With PBE+D3(BJ), we obtain for F8 Sn1 Ti1 [Cmmm] a highest zone-centre vibration of the computed cell of 694.0 cm⁻¹, a shear modulus (Hill average) of 39.29 GPa, a Young's modulus (Hill average) of 92.56 GPa and a Poisson's ratio (Hill average) of 0.178.

Calculations on a two-dimensional (2D) nanosheet of S1 Sb2 Te2 with HSE06@PBE yield an ionization potential of 5.02 eV.

With SevenNet-l3i5 (machine-learned potential), we obtain for the (11-20) facet of Al1 As1 B2 Sb2 [P3m1] (3.8 Å film) a surface energy of 0.68 J/m².

Calculations on a (010) film of NiCu2 (about 11 Å thick, with Ag for the outermost Cu) with WC (remark: doubtful) yield a largest spin moment on one atom of 0.346 μB.

With DFT-PBEsol, we obtain for Al2 Ru3 Si1 [P-3m1] a density of 8.337 g/cm³, a mean distance to the nearest neighbour of 2.530 Å, a lattice constant a of 4.163 Å, a lattice constant c of 5.113 Å, a mean distance from Al to its 8 nearest neighbours of 2.561 Å and a mean distance from Si to its 8 nearest neighbours of 2.536 Å.

Calculations on a substitutional Ti dopant (TiFe) in bcc Fe [Im-3m] (1 in 32) with DFT-PBEsol (remark: doubtful) yield a lattice constant a of 2.795 Å, a mean distance from the doped site to its 8 nearest neighbours of 2.456 Å and a change in volume per atom of 1.045 %.

Calculations on C5 Hf1 N3 Zr7 [Cm] with PET-OMat-S (machine-learned potential) yield a transverse speed of sound in a polycrystal of 4.638 km/s and an elastic Debye temperature of 655.1 K.

Calculations on B4 Fe5 Ni3 [Pm] with DFT (LDA) yield a net moment of 0.77 μB per atom.